Relaxed structures from a DFT study of Ru on Mg's site in MgZnO2 (Pmc21)

They can include metastable forms and reference structures, such as a clean host or a free molecule. Learned potentials proposed many of the starting structures, and made any amorphous part.

A periodic cell (Mg15O32RuZn16, atomic moments summing to 3.7 μB), relaxed in r2SCAN with forces of up to 0.11 eV/Å left:
64
Lattice="-6.5291 5.614 5.1527 -6.5291 5.614 -5.1527 -6.5291 -5.614 5.1527" pbc="T T T"
Mg -9.779 4.661 -2.581
Mg -6.505 4.625 -2.505
O -8.16 3.746 -1.984
O -4.859 3.74 -1.968
O -9.788 6.53 -1.974
Mg -9.801 0.96 -0.016
Mg -6.544 0.961 -0.016
Mg -3.309 0.97 -0.018
Zn -8.164 3.735 0.006
Zn -4.879 3.742 0.013
Zn -11.426 3.751 -0.012
Mg -9.772 6.545 -0.003
Mg -13.045 6.594 -0.005
Zn -11.321 9.295 -0.037
O -11.376 1.903 0.605
O -8.166 1.855 0.583
O -4.927 1.86 0.585
O -13.044 4.724 0.597
O -9.782 4.69 0.604
O -6.525 4.685 0.582
O -11.392 7.441 0.585
O -12.973 10.084 0.67
Mg -9.787 -0.945 2.566
Mg -6.512 -0.946 2.562
Zn -14.69 1.89 2.642
Zn -11.426 1.874 2.574
Zn -8.16 1.862 2.567
Zn -4.892 1.861 2.565
Mg -6.518 4.646 2.557
Mg -13.045 4.67 2.567
Mg -9.782 4.656 2.57
Zn -14.688 7.482 2.568
Zn -11.419 7.484 2.568
O -8.15 -1.846 3.138
O -4.875 3.748 3.142
O -4.884 -1.845 3.154
O -13.057 0.91 3.204
O -9.792 0.922 3.176
O -6.524 0.923 3.178
O -8.149 3.745 3.159
O -14.677 3.778 3.173
O -11.418 3.763 3.164
O -16.311 6.536 3.172
O -13.052 6.541 3.168
O -9.79 6.531 3.172
Zn -8.165 -1.739 5.108
Mg -9.805 0.986 5.142
Zn -8.177 3.728 5.137
Zn -11.42 3.758 5.148
Mg -13.047 0.962 5.19
Zn -14.673 3.756 5.16
Ru -6.762 -4.79 5.317
O -9.81 -0.869 5.75
O -14.692 1.873 5.725
O -11.419 1.891 5.737
O -8.163 1.856 5.732
O -13.044 4.711 5.748
O -8.333 -3.565 5.788
O -16.304 4.706 5.751
O -9.774 4.715 5.752
Mg -9.779 -0.943 7.711
Zn -14.692 1.874 7.724
Zn -11.415 1.878 7.742
O -13.049 0.918 8.21

A periodic cell (Mg15O32RuZn16, charge +2), relaxed in r2SCAN with forces of up to 0.29 eV/Å left:
64
Lattice="-6.5291 5.614 5.1527 -6.5291 5.614 -5.1527 -6.5291 -5.614 5.1527" pbc="T T T"
Mg -6.54 4.573 -2.539
O -8.183 3.742 -1.981
O -4.896 3.743 -1.98
O -9.821 6.518 -1.953
Mg -9.744 0.924 -0.054
Mg -3.338 0.921 -0.055
Zn -11.436 3.837 -0.063
Zn -11.329 9.283 -0.07
Mg -6.54 0.967 -0.009
Zn -8.16 3.744 0.011
Zn -4.913 3.743 0.012
Mg -9.8 6.552 0.028
Ru -13.065 0.93 0.295
O -11.433 1.858 0.574
O -8.178 1.865 0.588
O -4.901 1.864 0.586
O -13.067 4.672 0.613
O -9.814 4.668 0.596
O -6.537 4.74 0.596
O -11.437 7.473 0.593
O -13.065 10.279 0.578
Mg -6.539 -0.944 2.549
Mg -9.804 -0.963 2.576
Mg -3.277 -0.965 2.576
Zn -8.155 1.857 2.572
Zn -4.925 1.855 2.569
Mg -13.069 4.661 2.596
Mg -9.808 4.651 2.56
Mg -6.54 4.665 2.586
Zn -14.697 7.476 2.583
Zn -11.434 7.477 2.582
Zn -14.793 1.902 2.657
Zn -11.354 1.9 2.659
O -13.074 0.912 2.929
O -8.16 -1.875 3.138
O -4.92 -1.878 3.14
O -8.171 3.753 3.143
O -4.909 3.752 3.14
O -16.346 6.523 3.149
O -9.786 6.524 3.148
O -9.791 0.907 3.199
O -6.54 0.909 3.192
O -14.705 3.753 3.175
O -11.433 3.751 3.177
O -13.066 6.535 3.173
Mg -13.069 0.954 5.036
Zn -8.167 -1.776 5.088
Zn -8.271 3.67 5.086
Mg -9.809 0.938 5.181
Mg -6.539 0.951 5.161
Zn -11.447 3.748 5.176
Zn -14.689 3.751 5.172
O -8.177 -3.758 5.725
O -9.79 -0.946 5.748
O -14.669 1.844 5.728
O -11.469 1.842 5.73
O -8.171 1.857 5.746
O -13.069 4.707 5.739
O -16.345 4.7 5.754
O -9.789 4.697 5.754
Mg -9.802 -0.962 7.711
Zn -14.698 1.868 7.721
Zn -11.434 1.865 7.722
O -13.069 0.917 8.561

A periodic cell (Mg15O32RuZn16, charge +4, atomic moments summing to 1.9 μB), relaxed in r2SCAN with forces of up to 0.23 eV/Å left:
64
Lattice="-6.5291 5.614 5.1527 -6.5291 5.614 -5.1527 -6.5291 -5.614 5.1527" pbc="T T T"
Mg -9.798 4.652 -2.56
Mg -6.533 4.54 -2.548
O -8.172 3.75 -1.98
O -4.894 3.75 -1.979
O -9.795 6.522 -1.944
Zn -11.435 3.922 -0.064
Zn -11.225 9.226 -0.074
Mg -9.695 0.908 -0.045
Mg -3.371 0.909 -0.046
Mg -6.534 0.985 0.017
Zn -8.154 3.74 0.011
Zn -4.911 3.739 0.012
Mg -9.796 6.544 0.046
Mg -13.063 6.579 0.029
Ru -13.058 0.928 0.319
O -11.49 1.833 0.491
O -13.062 10.352 0.501
O -8.176 1.879 0.613
O -4.891 1.878 0.613
O -13.062 4.678 0.638
O -9.802 4.662 0.604
O -6.532 4.732 0.63
O -11.426 7.466 0.623
O -13.062 0.925 2.468
Mg -9.798 -0.96 2.593
Mg -6.534 -0.929 2.554
Zn -8.142 1.848 2.585
Zn -4.927 1.845 2.586
Mg -9.802 4.649 2.562
Mg -6.534 4.603 2.614
Mg -13.063 4.678 2.618
Zn -14.686 7.472 2.608
Zn -11.441 7.473 2.607
Zn -14.803 1.922 2.715
Zn -11.322 1.925 2.714
O -8.146 -1.872 3.161
O -4.921 -1.872 3.161
O -9.802 0.91 3.21
O -6.535 0.913 3.216
O -14.692 3.746 3.187
O -11.433 3.749 3.187
O -8.176 3.747 3.17
O -4.892 3.745 3.169
O -16.347 6.518 3.167
O -13.063 6.544 3.201
O -9.779 6.52 3.167
Zn -8.159 -1.693 5.089
Zn -8.374 3.612 5.079
Mg -9.802 0.929 5.2
Zn -14.671 3.771 5.192
Zn -11.454 3.774 5.192
Mg -13.063 0.963 5.278
O -8.102 -3.785 5.642
O -13.063 4.72 5.75
O -9.793 -0.952 5.757
O -14.68 1.861 5.761
O -11.447 1.863 5.761
O -8.171 1.852 5.776
O -16.334 4.704 5.776
O -9.791 4.706 5.776
Mg -9.794 -0.967 7.715
Zn -14.763 1.91 7.742
Zn -11.364 1.909 7.743
O -13.061 0.91 8.696

A periodic cell (Mg15O32RuZn16, charge -2, atomic moments summing to 2 μB), relaxed in r2SCAN with forces of up to 0.30 eV/Å left:
64
Lattice="-6.5291 5.614 5.1527 -6.5291 5.614 -5.1527 -6.5291 -5.614 5.1527" pbc="T T T"
Mg -6.464 4.708 -2.134
O -9.763 6.5 -1.979
O -8.156 3.763 -1.929
O -4.863 3.615 -1.75
Mg -6.542 0.925 -0.057
Zn -11.472 3.824 -0.05
Zn -11.455 9.464 -0.144
Ru -12.863 0.313 -0.035
Mg -9.848 0.917 -0.027
Mg -3.221 0.902 -0.027
Mg -9.794 6.624 -0.014
Zn -8.214 3.722 0.087
Zn -4.809 3.685 0.201
O -8.173 1.815 0.547
O -11.357 2.018 0.528
O -13.083 4.801 0.55
O -4.897 1.751 0.573
O -6.53 4.672 0.609
O -9.823 4.758 0.577
O -11.426 7.572 0.556
O -11.979 -0.377 1.492
Mg -10.014 -0.941 2.434
Mg -3.245 -0.974 2.544
Mg -6.589 -0.947 2.532
Zn -14.65 1.842 2.475
Zn -11.54 1.779 2.489
Zn -8.221 1.812 2.543
Zn -4.872 1.764 2.54
Mg -9.837 4.625 2.54
Mg -13.054 4.653 2.511
Zn -14.689 7.539 2.516
Mg -6.522 4.595 2.629
Mg -16.267 4.683 2.586
Zn -11.445 7.485 2.566
O -8.217 3.694 3.016
O -4.818 3.662 2.955
O -8.269 -1.773 3.103
O -4.929 -1.817 3.114
O -14.651 3.738 3.109
O -11.459 3.714 3.126
O -13.091 6.521 3.122
O -16.298 6.569 3.15
O -9.849 0.906 3.167
O -6.551 0.913 3.155
O -9.845 6.484 3.157
O -13.143 1.024 3.422
Zn -8.188 -1.807 5.094
Mg -9.795 1.022 5.131
Mg -6.543 1.059 5.118
Zn -14.607 3.688 5.087
Zn -11.398 3.719 5.114
Zn -7.967 3.948 5.08
Mg -13.076 0.986 5.344
O -16.181 4.64 5.618
O -8.252 -3.635 5.694
O -8.164 1.99 5.685
O -13.021 4.681 5.72
O -9.796 4.653 5.734
O -9.766 -0.82 5.787
O -14.723 1.871 5.825
O -11.418 1.874 5.815
Zn -14.792 1.935 7.81
Zn -11.441 1.878 7.812
O -13.146 0.939 8.257

A periodic cell (Mg15O32RuZn16, charge -4), relaxed in r2SCAN with forces of up to 0.44 eV/Å left:
64
Lattice="-6.5291 5.614 5.1527 -6.5291 5.614 -5.1527 -6.5291 -5.614 5.1527" pbc="T T T"
Mg -6.451 4.796 -2.509
O -9.767 6.48 -1.996
O -8.113 3.778 -1.936
O -4.927 3.625 -1.815
Mg -6.611 0.906 -0.056
Zn -11.475 3.919 -0.112
Zn -11.495 9.479 -0.11
Ru -12.787 0.285 0.023
Mg -3.233 0.889 -0.049
Mg -9.781 6.607 -0.038
Mg -10.03 0.799 0.065
Zn -8.176 3.702 0.062
Zn -4.881 3.695 0.146
O -11.507 2.097 0.312
O -4.944 1.736 0.517
O -8.27 1.773 0.541
O -13.1 4.85 0.535
O -11.412 7.52 0.545
O -9.807 4.744 0.575
O -6.549 4.614 0.727
O -11.543 0.017 1.668
Zn -14.612 1.796 2.438
Mg -6.593 -0.958 2.508
Mg -3.204 -0.979 2.503
Mg -9.988 -0.894 2.47
Zn -11.527 1.771 2.489
Zn -8.204 1.835 2.545
Zn -4.856 1.75 2.487
Mg -13.049 4.647 2.486
Mg -9.816 4.611 2.543
Zn -11.464 7.487 2.545
Mg -16.284 4.656 2.61
Zn -14.703 7.53 2.571
Mg -6.511 4.617 2.768
O -4.805 3.609 2.947
O -8.22 3.689 3.045
O -8.262 -1.771 3.124
O -4.907 -1.777 3.056
O -6.532 0.901 3.127
O -14.633 3.724 3.075
O -11.458 3.685 3.096
O -13.09 6.496 3.134
O -9.87 6.477 3.139
O -16.291 6.539 3.193
O -9.731 0.937 3.289
O -13.202 0.997 3.489
Zn -14.578 3.615 5.046
Zn -8.211 -1.771 5.112
Mg -6.558 1.102 5.089
Zn -11.41 3.682 5.114
Mg -9.789 1.037 5.209
Zn -7.868 4.012 5.178
Mg -13.075 0.905 5.407
O -16.119 4.523 5.638
O -8.373 -3.567 5.712
O -8.161 1.977 5.749
O -9.832 4.646 5.705
O -13.028 4.662 5.701
O -9.822 -0.826 5.801
O -14.726 1.831 5.826
O -11.432 1.866 5.85
Zn -14.796 1.931 7.816
Zn -11.455 1.863 7.91
O -13.166 0.967 8.165

A periodic cell (Mg15O32RuZn16, charge -4, atomic moments summing to 1.6 μB), relaxed in r2SCAN with forces of up to 0.21 eV/Å left:
64
Lattice="-6.5291 5.614 5.1527 -6.5291 5.614 -5.1527 -6.5291 -5.614 5.1527" pbc="T T T"
Mg -6.464 4.731 -2.436
O -9.76 6.501 -1.996
O -8.135 3.766 -1.946
O -4.917 3.61 -1.809
Zn -11.466 3.92 -0.092
Zn -11.537 9.483 -0.101
Mg -9.962 0.859 0.031
Mg -6.586 0.921 -0.04
Mg -3.245 0.895 -0.039
Mg -9.784 6.629 -0.028
Ru -12.839 0.358 0.085
Zn -8.185 3.72 0.056
Zn -4.871 3.705 0.146
O -11.434 2.112 0.429
O -8.239 1.797 0.549
O -13.107 4.83 0.544
O -11.425 7.548 0.545
O -4.924 1.758 0.554
O -9.794 4.768 0.58
O -6.545 4.637 0.707
O -11.634 -0.097 1.588
Mg -9.996 -0.929 2.434
Zn -14.622 1.803 2.438
Mg -3.223 -0.969 2.521
Mg -6.596 -0.949 2.522
Zn -11.515 1.757 2.478
Zn -4.874 1.773 2.529
Mg -13.047 4.641 2.496
Mg -9.822 4.613 2.545
Zn -8.216 1.833 2.552
Mg -16.282 4.656 2.611
Zn -14.712 7.512 2.554
Zn -11.462 7.456 2.552
Mg -6.531 4.626 2.728
O -4.829 3.651 2.989
O -8.27 -1.777 3.102
O -4.916 -1.781 3.074
O -6.548 0.91 3.145
O -14.639 3.708 3.069
O -11.454 3.691 3.109
O -8.22 3.694 3.071
O -13.103 6.49 3.149
O -9.782 0.911 3.235
O -16.32 6.54 3.183
O -9.851 6.474 3.152
O -13.173 0.975 3.44
Zn -8.198 -1.807 5.097
Mg -6.56 1.083 5.108
Zn -14.577 3.643 5.053
Zn -11.401 3.698 5.11
Mg -9.791 1.011 5.174
Zn -7.891 3.992 5.171
Mg -13.071 0.92 5.357
O -16.149 4.562 5.585
O -8.271 -3.65 5.657
O -8.175 1.975 5.726
O -13.024 4.675 5.715
O -9.817 4.655 5.721
O -9.798 -0.848 5.8
O -14.708 1.847 5.819
O -11.426 1.862 5.818
Zn -14.771 1.918 7.815
Zn -11.455 1.888 7.849
O -13.133 0.952 8.221

A periodic cell (Mg15O32RuZn16, charge -3, atomic moments summing to 1 μB), relaxed in r2SCAN with forces of up to 0.27 eV/Å left:
64
Lattice="-6.5291 5.614 5.1527 -6.5291 5.614 -5.1527 -6.5291 -5.614 5.1527" pbc="T T T"
Mg -6.468 4.735 -2.414
O -9.771 6.504 -1.995
O -8.139 3.768 -1.94
O -4.915 3.615 -1.799
Mg -6.582 0.92 -0.051
Zn -11.47 3.894 -0.092
Zn -11.524 9.48 -0.102
Mg -9.947 0.859 0.025
Mg -3.247 0.896 -0.042
Mg -9.785 6.626 -0.027
Ru -12.829 0.35 0.077
Zn -8.186 3.724 0.063
Zn -4.869 3.707 0.157
O -11.436 2.088 0.423
O -8.231 1.802 0.546
O -13.1 4.821 0.539
O -4.926 1.759 0.552
O -9.81 4.759 0.575
O -11.426 7.544 0.554
O -6.545 4.64 0.701
O -11.648 -0.103 1.597
Mg -9.994 -0.925 2.441
Zn -14.63 1.81 2.442
Mg -6.595 -0.951 2.514
Mg -3.228 -0.967 2.518
Zn -11.518 1.753 2.477
Zn -8.213 1.835 2.549
Zn -4.879 1.778 2.523
Mg -13.049 4.641 2.495
Mg -9.823 4.612 2.543
Mg -16.283 4.659 2.608
Zn -14.708 7.522 2.552
Zn -11.454 7.472 2.556
Mg -6.53 4.627 2.726
O -4.829 3.651 2.99
O -8.265 -1.781 3.108
O -4.918 -1.785 3.078
O -6.546 0.908 3.141
O -14.642 3.714 3.074
O -11.456 3.689 3.106
O -8.218 3.695 3.066
O -13.095 6.5 3.133
O -9.851 6.479 3.145
O -9.779 0.916 3.233
O -16.31 6.547 3.176
O -13.181 0.986 3.44
Zn -8.199 -1.81 5.099
Mg -6.558 1.077 5.105
Zn -14.583 3.64 5.056
Zn -11.402 3.695 5.108
Mg -9.79 1.016 5.173
Zn -7.9 3.99 5.163
Mg -13.072 0.926 5.357
O -16.151 4.563 5.595
O -8.281 -3.644 5.667
O -8.169 1.973 5.729
O -13.026 4.671 5.704
O -9.817 4.653 5.715
O -9.793 -0.847 5.796
O -14.711 1.845 5.825
O -11.425 1.863 5.824
Zn -14.768 1.918 7.816
Zn -11.45 1.884 7.852
O -13.13 0.956 8.232

A periodic cell (Mg15O32RuZn16, charge -1, atomic moments summing to 2.9 μB), relaxed in r2SCAN with forces of up to 0.19 eV/Å left:
64
Lattice="-6.5291 5.614 5.1527 -6.5291 5.614 -5.1527 -6.5291 -5.614 5.1527" pbc="T T T"
Mg -9.773 4.68 -2.574
Mg -6.518 4.656 -2.296
O -9.76 6.551 -1.984
O -8.197 3.748 -1.904
O -4.85 3.727 -1.903
Mg -3.205 0.934 -0.013
Mg -9.822 0.957 -0.016
Mg -6.511 0.952 -0.028
Zn -11.448 3.78 -0.001
Mg -9.782 6.596 -0.022
Zn -11.4 9.383 -0.031
Zn -8.215 3.714 0.078
Zn -4.844 3.719 0.075
O -8.149 1.814 0.56
O -4.87 1.822 0.58
O -11.329 1.973 0.611
O -6.525 4.67 0.574
O -13.067 4.767 0.591
O -9.803 4.751 0.597
O -11.408 7.496 0.562
O -13.014 10.04 0.948
Zn -8.197 1.807 2.539
Zn -11.471 1.876 2.541
Zn -14.675 7.533 2.538
Mg -9.81 -0.951 2.579
Mg -6.529 -0.944 2.566
Zn -4.878 1.845 2.56
Zn -14.628 1.875 2.562
Mg -6.567 4.633 2.568
Mg -13.067 4.686 2.553
Mg -9.831 4.662 2.552
Zn -11.433 7.505 2.554
O -8.224 3.683 3.045
O -4.886 3.738 3.119
O -8.164 -1.828 3.162
O -4.888 -1.805 3.159
O -9.828 0.905 3.179
O -6.527 0.925 3.166
O -14.683 3.772 3.159
O -11.457 3.775 3.165
O -16.289 6.543 3.162
O -9.817 6.533 3.165
O -13.06 6.556 3.154
O -13.05 0.947 3.302
Ru -6.591 -5.184 4.954
Mg -9.786 0.984 5.138
Mg -6.534 1.015 5.134
Zn -14.682 3.759 5.139
Zn -11.428 3.754 5.141
Zn -8.155 3.83 5.059
Zn -8.136 -1.855 5.155
Mg -13.048 0.984 5.275
O -14.709 1.895 5.748
O -8.169 1.926 5.7
O -13.058 4.705 5.75
O -8.184 -3.689 5.76
O -9.773 -0.879 5.763
O -11.392 1.89 5.752
O -16.305 4.698 5.759
O -9.814 4.688 5.767
Mg -9.782 -0.94 7.721
Zn -14.748 1.91 7.738
Zn -11.351 1.936 7.741
O -13.039 1 8.095

A periodic cell (Mg15O32RuZn16, charge +1, atomic moments summing to 0.9 μB), relaxed in r2SCAN with forces of up to 0.32 eV/Å left:
64
Lattice="-6.5291 5.614 5.1527 -6.5291 5.614 -5.1527 -6.5291 -5.614 5.1527" pbc="T T T"
Mg -6.539 4.523 -2.56
O -8.194 3.726 -1.974
O -4.884 3.73 -1.972
O -9.796 6.527 -1.969
Zn -11.454 3.851 -0.051
Zn -11.333 9.278 -0.068
Mg -9.807 0.967 -0.029
Mg -6.54 0.969 -0.016
Mg -3.276 0.965 -0.03
Zn -8.171 3.745 0.013
Zn -4.906 3.745 0.015
Mg -9.774 6.558 0.013
Ru -13.071 0.816 0.318
O -8.183 1.861 0.58
O -4.897 1.86 0.58
O -11.444 1.972 0.582
O -13.07 4.733 0.614
O -9.804 4.691 0.598
O -6.539 4.728 0.594
O -11.405 7.449 0.59
O -13.063 10.047 0.594
Mg -9.806 -0.961 2.572
Mg -3.271 -0.962 2.572
Mg -6.539 -0.934 2.554
Zn -14.756 1.913 2.6
Zn -11.385 1.909 2.602
Zn -8.168 1.85 2.562
Zn -4.91 1.85 2.562
Mg -6.539 4.643 2.587
Mg -13.067 4.67 2.586
Mg -9.813 4.66 2.563
Zn -14.715 7.461 2.581
Zn -11.42 7.468 2.578
O -13.071 0.864 2.942
O -8.159 -1.865 3.127
O -4.919 -1.863 3.131
O -8.184 3.739 3.128
O -4.893 3.74 3.127
O -9.812 0.914 3.185
O -6.539 0.926 3.186
O -14.698 3.762 3.189
O -11.438 3.759 3.189
O -16.364 6.529 3.165
O -13.066 6.544 3.17
O -9.777 6.527 3.164
Mg -13.069 0.946 5.033
Zn -8.152 -1.769 5.097
Zn -8.264 3.662 5.086
Mg -9.835 0.944 5.167
Mg -6.539 0.985 5.16
Zn -14.691 3.758 5.183
Zn -11.442 3.758 5.184
O -8.171 -3.642 5.734
O -9.801 -0.924 5.748
O -8.201 1.834 5.745
O -14.656 1.851 5.741
O -11.482 1.851 5.743
O -13.067 4.717 5.747
O -16.348 4.716 5.751
O -9.782 4.713 5.75
Mg -9.794 -0.952 7.714
Zn -14.665 1.853 7.753
Zn -11.477 1.856 7.755
O -13.071 0.861 8.538

A periodic cell (Mg15O32RuZn16, charge +1, atomic moments summing to 2.8 μB), relaxed in r2SCAN with forces of up to 0.29 eV/Å left:
64
Lattice="-6.5291 5.614 5.1527 -6.5291 5.614 -5.1527 -6.5291 -5.614 5.1527" pbc="T T T"
Mg -6.541 4.523 -2.562
O -8.191 3.726 -1.973
O -4.888 3.73 -1.973
O -9.803 6.526 -1.958
Zn -11.329 9.277 -0.062
Mg -9.779 0.957 -0.025
Mg -6.539 0.961 -0.015
Mg -3.3 0.955 -0.026
Zn -8.175 3.741 0.019
Zn -4.907 3.742 0.018
Zn -11.437 3.838 -0.05
Mg -13.068 6.582 0.013
Mg -9.775 6.562 0.017
Ru -13.073 0.815 0.293
O -8.163 1.86 0.587
O -4.916 1.861 0.585
O -11.341 1.985 0.581
O -13.069 4.71 0.61
O -9.794 4.702 0.6
O -6.541 4.741 0.586
O -11.411 7.447 0.594
O -13.063 10.064 0.579
Mg -9.807 -0.957 2.577
Mg -3.272 -0.96 2.577
Mg -6.539 -0.936 2.559
Zn -14.788 1.926 2.573
Zn -11.353 1.921 2.571
Zn -8.162 1.852 2.569
Zn -4.914 1.85 2.565
Mg -6.54 4.646 2.576
Mg -13.067 4.661 2.583
Mg -9.812 4.656 2.562
Zn -14.709 7.46 2.582
Zn -11.423 7.466 2.578
O -13.071 0.878 2.879
O -8.162 -1.865 3.127
O -4.918 -1.866 3.128
O -8.179 3.745 3.136
O -4.9 3.744 3.132
O -9.805 0.914 3.196
O -6.538 0.921 3.194
O -14.699 3.762 3.193
O -11.437 3.759 3.194
O -16.352 6.521 3.167
O -13.065 6.535 3.169
O -9.784 6.522 3.165
Mg -13.069 0.953 5.011
Zn -8.171 -1.776 5.101
Zn -8.269 3.663 5.096
Mg -9.833 0.948 5.172
Zn -14.688 3.755 5.185
Zn -11.446 3.751 5.186
O -8.27 -3.628 5.734
O -14.651 1.848 5.744
O -11.487 1.845 5.747
O -8.195 1.832 5.749
O -9.814 -0.913 5.751
O -16.341 4.706 5.757
O -13.066 4.713 5.75
O -9.792 4.704 5.757
Mg -9.797 -0.957 7.713
Zn -14.694 1.865 7.749
Zn -11.444 1.863 7.753
O -13.071 0.882 8.572

A periodic cell (Mg15O32RuZn16, charge +1, atomic moments summing to 4.7 μB), relaxed in r2SCAN with forces of up to 0.27 eV/Å left:
64
Lattice="-6.5291 5.614 5.1527 -6.5291 5.614 -5.1527 -6.5291 -5.614 5.1527" pbc="T T T"
Mg -6.54 4.624 -2.518
O -8.186 3.736 -1.99
O -4.893 3.736 -1.99
O -9.808 6.522 -1.975
Mg -9.756 0.94 -0.005
Mg -3.326 0.939 -0.006
Mg -6.539 0.951 -0.002
Zn -8.179 3.734 -0.005
Zn -4.906 3.737 -0.005
Zn -11.429 3.811 -0.006
Mg -9.804 6.557 -0.006
Zn -11.378 9.306 -0.019
O -11.359 1.91 0.624
O -8.158 1.862 0.594
O -4.921 1.864 0.594
O -13.074 4.688 0.609
O -9.794 4.696 0.607
O -6.543 4.691 0.567
O -11.431 7.454 0.593
O -13.068 10.202 0.635
Mg -6.54 4.601 2.519
Mg -9.802 -0.963 2.575
Mg -6.54 -0.956 2.573
Mg -3.277 -0.962 2.576
Zn -8.161 1.858 2.577
Zn -4.911 1.858 2.576
Mg -13.068 4.658 2.582
Mg -9.8 4.652 2.574
Zn -14.695 7.47 2.581
Zn -11.436 7.47 2.58
Zn -14.713 1.874 2.652
Zn -11.418 1.87 2.651
O -8.167 -1.874 3.168
O -4.912 -1.872 3.17
O -13.067 0.907 3.157
O -9.793 0.907 3.177
O -6.536 0.91 3.188
O -8.167 3.748 3.166
O -4.912 3.748 3.164
O -14.704 3.757 3.165
O -11.433 3.754 3.164
O -16.343 6.527 3.184
O -13.065 6.526 3.181
O -9.79 6.525 3.183
Ru -6.543 -4.669 5.14
Zn -8.191 -1.804 5.144
Mg -9.803 0.943 5.146
Mg -13.068 0.951 5.142
Zn -8.228 3.689 5.136
Mg -6.539 0.951 5.157
Zn -14.691 3.754 5.151
Zn -11.44 3.753 5.15
O -8.177 1.838 5.747
O -14.702 1.862 5.711
O -11.434 1.862 5.711
O -8.253 -3.703 5.777
O -9.821 -0.916 5.761
O -16.335 4.692 5.757
O -13.065 4.693 5.758
O -9.799 4.693 5.758
Mg -9.809 -0.959 7.727
Zn -14.754 1.895 7.676
Zn -11.378 1.898 7.676
O -13.066 0.909 8.215

A periodic cell (Mg15O32RuZn16, charge +3, atomic moments summing to 0.9 μB), relaxed in r2SCAN with forces of up to 0.28 eV/Å left:
64
Lattice="-6.5291 5.614 5.1527 -6.5291 5.614 -5.1527 -6.5291 -5.614 5.1527" pbc="T T T"
Mg -9.801 4.649 -2.56
Mg -6.53 4.537 -2.523
O -8.177 3.744 -1.974
O -4.883 3.744 -1.973
O -9.812 6.52 -1.94
Zn -11.444 3.865 -0.058
Zn -11.236 9.246 -0.084
Mg -9.737 0.928 -0.049
Mg -3.351 0.926 -0.048
Mg -6.539 0.981 0.006
Zn -8.161 3.744 0.018
Zn -4.906 3.745 0.019
Mg -9.795 6.541 0.047
Mg -13.06 6.576 0.024
Ru -13.1 0.893 0.37
O -13.028 10.314 0.54
O -11.484 1.843 0.55
O -8.183 1.874 0.604
O -4.896 1.875 0.604
O -13.058 4.684 0.637
O -9.814 4.659 0.608
O -6.533 4.747 0.602
O -11.424 7.474 0.61
Mg -9.794 -0.954 2.59
Mg -6.529 -0.934 2.555
O -13.075 0.91 2.629
Zn -8.146 1.855 2.582
Zn -4.929 1.854 2.582
Mg -13.058 4.671 2.619
Mg -9.803 4.653 2.568
Mg -6.533 4.657 2.601
Zn -14.696 7.47 2.602
Zn -11.429 7.472 2.599
Zn -14.812 1.921 2.697
Zn -11.322 1.925 2.659
O -8.147 -1.875 3.144
O -4.917 -1.875 3.154
O -9.794 0.915 3.218
O -6.536 0.914 3.209
O -14.694 3.752 3.193
O -11.425 3.752 3.201
O -8.164 3.758 3.159
O -4.897 3.756 3.151
O -16.346 6.521 3.159
O -13.06 6.545 3.189
O -9.775 6.524 3.163
Zn -8.15 -1.712 5.08
Mg -13.058 0.969 5.147
Zn -8.338 3.633 5.076
Mg -9.805 0.94 5.202
Zn -14.672 3.764 5.198
Zn -11.442 3.758 5.201
O -8.125 -3.74 5.688
O -14.667 1.849 5.744
O -13.057 4.719 5.749
O -9.784 -0.947 5.755
O -11.459 1.851 5.764
O -8.165 1.86 5.765
O -16.331 4.711 5.771
O -9.776 4.714 5.772
Mg -9.789 -0.958 7.715
Zn -14.707 1.875 7.743
Zn -11.429 1.868 7.77
O -13.071 0.917 8.659

A periodic cell (Mg15O32RuZn16, charge +3, atomic moments summing to 2.8 μB), relaxed in r2SCAN with forces of up to 0.22 eV/Å left:
64
Lattice="-6.5291 5.614 5.1527 -6.5291 5.614 -5.1527 -6.5291 -5.614 5.1527" pbc="T T T"
Mg -6.527 4.474 -2.562
Mg -9.794 4.652 -2.563
O -8.184 3.732 -1.968
O -4.875 3.732 -1.959
O -9.779 6.527 -1.956
Zn -11.459 3.893 -0.052
Zn -11.264 9.241 -0.069
Mg -9.761 0.94 -0.021
Mg -6.536 0.984 0.011
Mg -3.312 0.954 -0.022
Zn -8.168 3.743 0.02
Zn -4.9 3.745 0.028
Mg -9.784 6.545 0.032
Mg -13.061 6.601 0.029
Ru -13.08 0.853 0.348
O -11.522 1.926 0.531
O -13.032 10.176 0.535
O -8.187 1.872 0.603
O -4.888 1.874 0.608
O -13.063 4.727 0.637
O -9.811 4.67 0.607
O -6.536 4.734 0.62
O -11.406 7.456 0.621
O -13.067 0.859 2.538
Mg -9.8 -0.959 2.59
Mg -6.531 -0.922 2.559
Zn -4.915 1.845 2.583
Zn -14.792 1.94 2.649
Zn -11.338 1.937 2.65
Zn -8.149 1.851 2.578
Mg -6.531 4.603 2.608
Mg -13.061 4.688 2.609
Mg -9.802 4.655 2.571
Zn -14.708 7.457 2.611
Zn -11.418 7.461 2.607
O -8.145 -1.863 3.147
O -4.92 -1.871 3.151
O -9.816 0.919 3.192
O -6.534 0.925 3.211
O -8.178 3.742 3.159
O -4.883 3.739 3.152
O -14.686 3.757 3.196
O -11.436 3.754 3.194
O -16.368 6.521 3.184
O -9.76 6.521 3.183
O -13.062 6.553 3.197
Zn -8.148 -1.704 5.097
Zn -8.319 3.633 5.088
Mg -9.812 0.942 5.18
Mg -13.064 0.952 5.175
Zn -14.675 3.774 5.197
Zn -11.444 3.777 5.196
O -8.096 -3.65 5.685
O -9.792 -0.927 5.76
O -8.186 1.848 5.775
O -14.662 1.854 5.756
O -11.465 1.857 5.753
O -16.34 4.712 5.772
O -13.059 4.723 5.755
O -9.774 4.72 5.77
Mg -9.79 -0.957 7.722
Zn -14.739 1.904 7.742
Zn -11.39 1.897 7.738
O -13.076 0.848 8.72
